Calculations on K3NaH2O2Cl2 in Pm with hybrid DFT (HSE06) (remark: doubtful: it includes the strain energy of another functional's geometry) yield an alloy formation enthalpy from the P21/m parent compounds K2HOCl and Na2HOCl of 10.63 meV/atom.
With hybrid DFT (HSE06), we obtain for monoclinic KNa3H2O2Cl2 in Pm (remark: doubtful: it includes the strain energy of another functional's geometry) an alloy formation enthalpy from the P21/m parent compounds K2HOCl and Na2HOCl of 20.52 meV/atom.